First-principles data

With DFT-PBEsol, we obtain for intermetallic Pt4In3Sn (I4/mmm) a mean density of states in a window of roughly ±0.2 eV centred on E_F of 0.377 states/eV per atom, a polycrystalline shear modulus in the Voigt-Reuss-Hill approximation of 15.37 GPa, a Hill Young's modulus E_H of 44.64 GPa, a C11 of 187.3 GPa, a C12 of 127.1 GPa and a C13 of 152.7 GPa. With DFT (r2SCAN), we obtain for intermetallic Fe2Pt2Ni5 (C2/m) a mean density of states in a window of roughly ±0.2 eV centred on E_F of 0.821 states/eV per atom, a spin polarisation near the Fermi level of -64.30 % and a maximum local spin moment of 3.067 Bohr magnetons. With DFT-PBEsol, we obtain for Ag4AlSnSb2 (P-4m2) (on the lattice of Ag4InSnSb2) a mean density of states in a window of roughly ±0.2 eV centred on E_F of 0.330 states/eV per atom. Calculations on Ru7Co (Fm-3m) (+1.6% biaxial strain in the (001) plane) with TASK yield a mean density of states in a window of roughly ±0.2 eV centred on E_F of 1.028 states/eV per atom. Calculations on intermetallic Hf3Co4Al (R-3m) (on the lattice of Hf3Ru4Al) with LAK yield a mean density of states in a window of roughly ±0.2 eV centred on E_F of 0.247 states/eV per atom, a spin polarisation near the Fermi level of 87.23 % and a maximum local spin moment of 1.479 Bohr magnetons. Calculations on intermetallic Ti2Pt3Rh3 (R-3m) with DFT-PBEsol yield a mean density of states in a window of roughly ±0.2 eV centred on E_F of 0.573 states/eV per atom. With DFT-PBEsol, we obtain for intermetallic W2Pt4Ni3 (C2/m) (-1.2% uniaxial strain along [100]) a mean density of states in a window of roughly ±0.2 eV centred on E_F of 0.463 states/eV per atom, an E(ε) − E(0) of 1.910 meV atom⁻¹ and a uniaxial stress (+ tensile, − compressive) of -3.709 GPa. With WC, we obtain for strontium niobium oxide (Sr2NbO4) (I4/mmm) a mean density of states in a window of roughly ±0.2 eV centred on E_F of 0.415 states/eV per atom.